First-principles data

| formula | case | method | remark | result |
|---|---|---|---|---|
| CoCl(H2O)5⁺ (aq) | octahedral, spin multiplicity 4 | ωB97M-V/SMD//B3LYP-D4 with no outer waters | - | Co–Cl Wiberg BO 0.29; smallest Wiberg bond order among the Co–OH2 bonds 0.14; highest WBI among the Co–H2O bonds 0.15 |
| CoCl(OH)(H2O)4⁺ (aq) | octahedral coordination, spin singlet | ωB97M-V/SMD//B3LYP-D4 with no outer waters | a closed shell was kept, though an open one is lower; a species may have a lower form | Co–Cl Wiberg BO 0.54; Co–hydroxido Wiberg BO 0.60; smallest Wiberg bond order among the Co–OH2 bonds 0.23; highest WBI among the Co–H2O bonds 0.33 |